AMSET (on r2SCAN's bands) predicts that GaSbS4 (I-4, tetragonal) (wavelength: 355, thickness: 2000, diameter: 80, bias: 5, gap: HSE06, bands: semilocal) has an electron mobility (μ_e) in the PD of 16.9 cm²/(V s) and a photodiode hole mobility μ_h of 8.5 cm²/(V s).
AMSET (on HSE06's bands) gives CaSn2S2 (P-3m1) (wavelength: 980, thickness: 1500, diameter: 20, bias: 2, gap: HSE06, bands: hse06) an electron mobility (μ_e) in the PD of 706.9 cm²/(V s) and a photodiode hole mobility μ_h of 436.2 cm²/(V s).
AMSET (on r2SCAN's bands) gives HfMo2O8 (Pmn21) (wavelength: 213, thickness: 1000, diameter: 30, bias: 2, gap: HSE06, bands: semilocal) an electron mobility (μ_e) in the PD of 10.4 cm²/(V s) and a photodiode hole mobility μ_h of 1.6 cm²/(V s).
AMSET (on HSE06's bands) gives Bi2SnS4 (R-3m, rhombohedral) an electron mobility (μ_e) in the PD of 156.2 cm²/(V s) and a photodiode hole mobility μ_h of 81.8 cm²/(V s).
AMSET (on r2SCAN's bands) gives Zn4Ga5Al3O16 (R-3m, rhombohedral) (wavelength: 213, thickness: 1000, diameter: 30, bias: 2, gap: HSE06, bands: semilocal) an electron mobility (μ_e) in the PD of 276.8 cm²/(V s) and a photodiode hole mobility μ_h of 20.0 cm²/(V s).
AMSET (on r2SCAN's bands) predicts that NaZn2InTe4 (Pmn21, orthorhombic) (wavelength: 470, thickness: 400, diameter: 20, bias: 0.8, gap: HSE06, bands: semilocal) has an electron mobility (μ_e) in the PD of 261.3 cm²/(V s) and a photodiode hole mobility μ_h of 23.9 cm²/(V s).
AMSET (on r2SCAN's bands) gives Ruddlesden-Popper Ba2SnO4 (wavelength: 248, thickness: 2000, diameter: 50, bias: 3, gap: HSE06, bands: semilocal) an electron mobility (μ_e) in the PD of 51.4 cm²/(V s) and a photodiode hole mobility μ_h of 3.7 cm²/(V s).
AMSET (on r2SCAN's bands) predicts that ordered ZnTe0.125Se0.875 (F-43m, cubic) has an electron mobility (μ_e) in the PD of 468.7 cm²/(V s) and a photodiode hole mobility μ_h of 45.4 cm²/(V s).
AMSET (on HSE06's bands) gives AlGe8Sb (Imm2, orthorhombic) an electron mobility (μ_e) in the PD of 14737 cm²/(V s) and a photodiode hole mobility μ_h of 5216.6 cm²/(V s).
AMSET (on HSE06's bands) gives RuAs4 (C2/c) (wavelength: 980, thickness: 1000, diameter: 20, bias: 1, gap: HSE06, bands: hse06) an electron mobility (μ_e) in the PD of 473.5 cm²/(V s) and a photodiode hole mobility μ_h of 593.5 cm²/(V s).
a device simulation on DFT inputs gives ZrTaN3 (R-3) (wavelength: 355, thickness: 2000, diameter: 80, bias: 5, gap: HSE06, bands: semilocal, electron mobility: 31.5, hole mobility: 14.5) (remark: with an input set by hand) an electron mobility (μ_e) in the PD of 31.5 cm²/(V s) and a photodiode hole mobility μ_h of 14.5 cm²/(V s).
AMSET (on r2SCAN's bands) gives Ba2MgH2O2 (I4/mmm) (wavelength: 248, thickness: 2000, diameter: 50, bias: 3, gap: HSE06, bands: semilocal) an electron mobility (μ_e) in the PD of 108.1 cm²/(V s) and a photodiode hole mobility μ_h of 13.9 cm²/(V s).